DFT results

Compound  Symmetry  Case  Method  Remark  Mean electron mass [electron masses]
Pb2HfSnO6  Pmm2  ε_[100] = -0.8%, uniaxial  DFT (PBEsol)  -  0.33
Bi2TiWO8  C2  -  RPBE  -  0.81
WGeSi2O8  P3m1  -  revTPSS  -  1.69
SnTi2O6  C222  -  DFT (PBE)  doubtful  1.68
Hf2SnSiO8  I-4m2  (100) in-plane biaxial strain of -1%  DFT (PBE)  -  0.56
GdGa2AlO6  R3  -  DFT (PBEsol)  -  0.32
ordered Cd0.2Zn0.8S  R3m  ε_[0001] = +0.75%, uniaxial  DFT (PBEsol)  -  0.16
Ga4N3Cl3  -  sheet  GLLB-SC  -  0.37
In2ScAlN4  R3m  -  DFT (PBEsol)  -  0.37
polar orthorhombic ZrO2  -  ε_biax = +2% in the (001) plane, all other strains zero  DFT (PBEsol)  doubtful  2.04
MgGeSn4O6  P4mm  -  rev-vdW-DF2  -  0.37
GePb2O6  C222  -  optB88-vdW  -  0.33
Zn3SSe2  Cmc2_1  -  DFT (r2SCAN)  -  0.15
Sc2Sb2SeTe5  Pm  -  DFT (PBE)  doubtful  1.43
LuInGa2O6  Cm  -  DFT (PBE)  -  0.25
Cu2Cd3P10  R3m  -  rSCAN  -  0.24